DFT results

1. InP (F-43m) with Al on 1.56% of the In sites (3.1×10²⁰ cm⁻³), periodic array of neutral dopants, at the undoped r2SCAN+rVV10 lattice, no spin-orbit coupling: DFT (r2SCAN) (remark: not checked against measurements) shift of the valence band maximum on doping, referenced to the host atomic cores -0.010 eV, Bloch character retained by the valence band edge 99 %, Al character of the VBM 0.1 %, CBM energy of the doped crystal relative to the pristine CBM, after alignment at the host cores 0.004 eV, conduction-band-edge spectral weight after doping 100 %, atom-projected weight of Al at the conduction band edge E_C 0.4 %
2. gas-phase ligand exchange Mo((CH3)3CN)2Cl2 + Al(CH3)3 → Mo((CH3)3CN)2(CH3)Cl + Al(CH3)2Cl: ωB97X-D3(BJ) 298 K reaction entropy at 1 bar 7.3 J/(mol K), change in zero-point energy on reaction 3.0 kJ/mol